First-principles data

Formula & Symmetry & Theory & WF [eV] \\
\hline
YMnIr(001) surface & Imma, #74 & DFT-r2SCAN & 3.41 \\
Dy$_2$MgSi$_2$(100) surface & P4/mbm, #127 & DFT-r2SCAN & 3.89 \\